MoO2I2 adsorbed on Mo(110) by rev-vdW-DF2 => shortest bond from adsorbate Mo to surface Mo 2.50 Å, minimum bond length from adsorbed-species iodine to surface molybdenum 2.91 Å, minimum bond length from adsorbed-species oxygen to surface molybdenum 2.10 Å, longest Mo-I bond length in the adsorbate 2.87 Å, length of the Mo–O bond in the adsorbed state 2.14 Å